First-principles data

| formula | symmetry | theory | remark | V/N [Å3/atom] |
|---|---|---|---|---|
| Ir2ZnAl | P4/mmm | HSE | - | 13.4 |
| ordered Mg0.5Cd0.5Zr3 | Cmmm | GGA-PBEsol | - | 21.4 |
| SnGaBaSb3 | P21/m | GGA-PBEsol | - | 31.7 |
| In2RhIr | Fm-3m | r²SCAN+SOC | - | 16.6 |
| NpB12 | Fm-3m | r²SCAN | - | 8.1 |
| IrRu2W | Cmcm | GGA-PBEsol | - | 14.0 |
| ZrS2I2 | C2/m | HSE06+D3 | - | 32.3 |
| Pb4SeTeS2 | Cmmm | r²SCAN | - | 29.5 |
| Ga6As5N | P31m | r²SCAN | - | 20.4 |
| VZrS2Se2 | P2/m | rev-vdW-DF2 | - | 20.9 |
| Al2BaS4 | I422 | HSE | - | 25.8 |
| Ag2BeI4 | I-42m | GGA-PBEsol | - | 33.4 |
| HoSI | Pmmn | MACE-MPA-0+D3(BJ) (machine-learned potential) | doubtful: it relaxed to a cell whose proportions differ from the given one's by over 8% | 33.9 |
| Sn3Si3C4Ge2 | Cm | PET-OMat-S (machine-learned potential) | - | 16.8 |
| ordered In0.8Ga0.2As | I-4 | r²SCAN | - | 27.2 |
| CoNi6Ru5 | Immm | r²SCAN | - | 12.0 |
| PdPt2Sr6 | P-31m | MACE-MPA-0 (machine-learned potential) | - | 39.0 |
| Mo4Pd7Pt | C2 | SevenNet-0 (machine-learned potential) | - | 15.3 |
| NiCoYbSi2 | F222 | GGA-PBEsol | - | 14.2 |
| WMo3SeS7 | Cm | rVV10 | - | 18.9 |
| RhNbBaAs2 | I-4m2 | r²SCAN | - | 22.8 |
| ScAsSe | Pnma | r²SCAN+D3(BJ)-ATM | - | 19.5 |
| In2Cu2Mg3 | P2/m | PET-OMat-S (machine-learned potential) | - | 19.7 |
| Mg3Te2Se | Immm | LAK | - | 25.0 |
| Ni2CoAl12 | C2/m | GGA-PBEsol | - | 15.1 |
| CdZn4S4Se | I-4 | Stillinger-Weber (force field) | - | 21.5 |
| InGaAl6As6BiSb | Cm | GGA-PBEsol | - | 25.3 |
| Zn2MgSe2S | Cm | MACE-MPA-0 (machine-learned potential) | - | 23.6 |
| IrRh2Co3Ni2 | C2/m | r²SCAN | - | 12.3 |
| CaSnSe2 | P4/mmm | r²SCAN | - | 26.9 |
| PdFeZr2 | P4/mmm | GGA-PBEsol | - | 16.8 |
| Hf2Sb | I4/mmm | PET-OMat-S (machine-learned potential) | - | 21.9 |